{"compound": "Ag2ZnSnSe3Te", "space_group": "Cm", "method": "HSE06", "computed energy band gap [eV]": 0.6}
{"compound": "Bi8Te3", "space_group": "R-3m", "system": "at 6 GPa", "method": "PBEsol", "computed energy band gap [eV]": 0.0}
{"compound": "rhombohedral TiSnPtS6", "space_group": "#146", "method": "HSE06+D3(BJ)", "computed energy band gap [eV]": 1.4}
{"compound": "hexagonal BaIn2", "space_group": "#191", "method": "r²SCAN+SOC", "computed energy band gap [eV]": 0.0}
{"compound": "tetragonal K2BaIrO4", "space_group": "#119", "system": "under biaxial strain of -2% in the (001) plane", "method": "HSE06", "computed energy band gap [eV]": 2.3}
{"compound": "bcc Mo", "system": "-2.4% uniaxial deformation along [001]", "method": "r²SCAN", "computed energy band gap [eV]": 0.0, "expt.": "unstrained Mo (Im-3m): band gap 0 eV (a metal, no gap)"}
{"compound": "tetragonal Ba3Ni2O6", "space_group": "#139", "system": "biaxially strained by -2.4% in the (100) plane, cell otherwise fixed", "method": "PBEsol", "computed energy band gap [eV]": 0.0}
{"compound": "SiO2", "space_group": "I41/amd", "system": "-0.5% uniaxial strain along [100]", "method": "HSE06", "computed energy band gap [eV]": 7.4, "expt.": "unstrained SiO2 (phase not stated): band gap 8.8 eV"}
{"compound": "Al6Si5", "space_group": "R-3c", "system": "-1% uniaxial strain along [0001]", "method": "QSGW", "computed energy band gap [eV]": 1.1}
{"compound": "dimorphite (As4S3)", "system": "under biaxial strain of +1% in the (001) plane", "method": "HSE06+D3", "computed energy band gap [eV]": 3.0}
{"compound": "orthorhombic VRuCoSi3", "space_group": "#25", "method": "MS2", "computed energy band gap [eV]": 0.0}
{"compound": "monoclinic Rb3KCu2Sb2", "space_group": "#6", "system": "-2.4% uniaxial deformation along [100]", "method": "HSE06", "computed energy band gap [eV]": 1.8}
{"compound": "monoclinic NaCrHfTe4", "space_group": "#8", "system": "AFM, alternating (001) planes", "method": "HISS", "computed energy band gap [eV]": 0.9}
{"compound": "tetragonal Lu4FeMg3", "space_group": "#123", "method": "HSE06", "computed energy band gap [eV]": 0.0}
{"compound": "rhombohedral CdBe3Se2Te2", "space_group": "#160", "method": "TASK", "computed energy band gap [eV]": 3.1}
{"compound": "tetragonal Zr3Au2In", "space_group": "#123", "system": "-1% uniaxial deformation along [001]", "method": "LDA", "computed energy band gap [eV]": 0.0}